DFT results

compound & case & functional & remark & length of the shortest tungsten–fluorine bond [Å] & d_max(W–F) [Å] & bond length between adsorbate W and surface O [Å] & perpendicular height above the outermost heavy atom of the adsorbate-free substrate [Å] \\
\hline
(110)-oriented GaAs whose outermost Ga atoms each carry one OH and whose outermost As atoms each carry one H & W atom (in F5W; bonded to 5 F, and to O of the surface) of the adsorbed product of the step O-H* + WF6 → O-WF5* + HF, coverage 0.74 per nm² & r²SCAN+rVV10 & the surface is metastable, as it has a lower form; the product may have lower forms & 1.84 & 1.89 & 1.79 & 1.6 \\